Simulation summary

[DD-RSH-CAM with spin-orbit coupling] Mg4CdS5 [P3m1]: computed Eg^dir − Eg (DD-RSH-CAM) = 0.00 eV